Crystal; Space group; System; Theory; Lowest optical phonon at the zone centre (negative if imaginary) [cm⁻¹]
Mo2PdSi3; Amm2; on the lattice of Mo2GeSi3; SevenNet-l3i5 (machine-learned potential); 51.99
dreyerite (BVO); -; biaxially strained by +2.25% in the (001) plane; DFT-HSE06; -44.24
Al5P2AsSb2; R3m; on the lattice of Ga5P2AsSb2; DFT-PBEsol; 37.88
Ga6N2P3As; P3m1, trigonal; biaxially strained by +1% in the (0001) plane; DFT-r2SCAN; 47.12